First-principles data

MnRuH₂ (R-3m) by r²SCAN -> maximum atomic magnetic moment μ_max 3.55 μ_B, saturation magnetic polarisation Js 0.00 T, magnitude of the spin polarization at the Fermi level 0.0 %, energy gain of the FM state over the most stable alternative spin configuration -127.9 meV per magnetic atom
Ba3Fe7O12(BO3) (R3) by r²SCAN -> mean atomic volume 14 Å^3/atom
Li₆Ge₂O₇ (C2/c) by r²SCAN -> mean atomic volume 8 Å^3/atom
MnAs2 (Pa-3) by r²SCAN -> total magnetic moment per atom 1.0 μB per atom
LiGeSiN3 (Cc) by r²SCAN -> calculated band gap 4.5 eV
Sr2CrOsO6 (P21/m) by r²SCAN+U -> mean atomic volume 12 Å^3/atom
(C₃H₃N₃)₂(I₂) (P-1) by HSE -> calculated minimum direct band gap 3.58 eV
KNbW2Se6 (P-62m) by r²SCAN+rVV10 -> ρ_calc 6.47 g cm⁻³, energy relative to competing phases -20 meV per atom, atomisation energy per atom 4.95 eV/atom